Formula & System & Method & Remark & Electronic energy of the singlet relative to the triplet [eV] \\
\hline
gaseous NiCp⁺ & triplet, cation of: (cyclopentadienyl)nickel & PBE0-D3(BJ)//ωB97X-D3(BJ) & the singlet is spin-contaminated, so the true gap is probably about twice this & 0.36 \\
gaseous RuO2Br⁺ & triplet, cation of: bromodioxoruthenium & ωB97M-V//ωB97X-D3(BJ) & the singlet is spin-contaminated, so the true gap may differ much; a ground state's spin is unsure & 0.01 \\
gaseous IrO4⁻ & triplet, anion of: iridium tetroxide & PBE0-D3(BJ)//ωB97X-D3(BJ) & the singlet is spin-contaminated, so the true gap is probably about twice this & 0.20 \\
gaseous MoBr5⁻ & triplet, anion of: molybdenum pentabromide & PBE0-D3(BJ)//ωB97X-D3(BJ) & the singlet is spin-contaminated, so the true gap is probably about twice this & 0.36 \\
gaseous Rh(SiH3) & name: (silyl)rhodium & ωB97M-V//ωB97X-D3(BJ) & the singlet is spin-contaminated, so the true gap may differ much & 0.18 \\
gaseous WOCl3⁻ & triplet, anion of: trichlorooxotungsten & r2SCAN-D4//ωB97X-D3(BJ) & the singlet is spin-contaminated, so the true gap is probably about twice this & 0.19 \\
gaseous MoCp(CO)2⁺ & triplet, cation of: dicarbonyl(cyclopentadienyl)molybdenum & B2GP-PLYP-D3(BJ)//ωB97X-D3(BJ) & the singlet is spin-contaminated, so the true gap may differ much; a ground state's spin is unsure & 0.04 \\
gaseous ZrCl⁺ & triplet, cation of: zirconium monochloride & B2GP-PLYP-D3(BJ)//ωB97X-D3(BJ) & the singlet is spin-contaminated, so the true gap is probably about twice this & 0.21 \\
gaseous IrCl3 & name: iridium trichloride & r2SCAN-D4//ωB97X-D3(BJ) & - & 0.33 \\
gaseous SiCl⁻ & triplet, anion of: chlorosilylidyne radical & PBE0-D3(BJ)//ωB97X-D3(BJ) & the singlet is spin-contaminated, so the true gap is probably about twice this & 0.21 \\
gaseous TaEtCl2 & name: dichloro(ethyl)tantalum & B2GP-PLYP-D3(BJ)//ωB97X-D3(BJ) & the singlet is spin-contaminated, so the true gap may differ much; a ground state's spin is unsure & 0.03 \\
gaseous MoH5⁺ & triplet, rearranged, cation of: molybdenum pentahydride & PBE0-D3(BJ)//ωB97X-D3(BJ) & the singlet is spin-contaminated, so the true gap is probably about twice this & 0.41 \\